First-principles data

We ran vdW-DF2 on Co2PdNi(11-20) surface (space group P-6m2) (6.4 Å thick layer) and found that its magnetic moment is 1.16 μB/atom.

We ran DFT-LDA on Pt3Ni2Au (space group P4/mmm) and found that its magnetic moment is 0.33 μB/atom.

We ran N12 on MoGaO3 (space group C2/c) (remark: not the ground state) and found that its magnetic moment is 0.60 μB/atom.

When the (010) surface of MgMnBi2S4Cl2 (space group C2/m) (7.7 Å film) is calculated with N12-SX (remark: not the ground state), the magnetic moment is 0.50 μB/atom.

We ran GGA-PBEsol on V4SbSe8 (space group F-43m) and found that its magnetic moment is 0.28 μB/atom.

When Ti3CoPd2 (space group P4/mmm) is calculated with r²SCAN (remark: doubtful: it relaxed to a cell whose proportions differ from the given one's by over 8%), the magnetic moment is 0.31 μB/atom.

We ran DFT-LDA on TiVRuSn(110) surface (space group F-43m) (6.7 Å thick layer) and found that its magnetic moment is 0.53 μB/atom.

When RuRh3Co2 (space group P3m1) is calculated with HISS, the magnetic moment is 1.26 μB/atom.

When Fe13Co2Ir (space group P4/mmm) is calculated with HSE, the magnetic moment is 2.63 μB/atom.

When ZrUS2Se2 (space group Pmn21) is calculated with HSE12s, the magnetic moment is 0.33 μB/atom.

When VSn2PtS8 (space group Cm) is calculated with rVV10, the magnetic moment is 0.08 μB/atom.

When a (100)-oriented film of iron digermanide (FeGe2) (thickness ≈ 9 Å, Pb substituted for the outermost Ge) is calculated with GGA-PBEsol, the magnetic moment is 0.46 μB/atom.

When HfNi5 (space group F-43m) is calculated with rVV10, the magnetic moment is 0.00 μB/atom.

We ran HSEsol on MoW3ReS9Te (space group Cm) and found that its magnetic moment is 0.07 μB/atom.

When a (110)-oriented film of NiCu4 (roughly 8 Å in thickness, a {210} face of the cubic parent, outermost copper substituted with iridium) is calculated with GGA-PBEsol, the magnetic moment is 0.27 μB/atom.

We ran GGA-PBEsol on RuNi2Cu(11-20) surface (space group R3m) (5.1 Å thick layer) (remark: doubtful) and found that its magnetic moment is 0.32 μB/atom.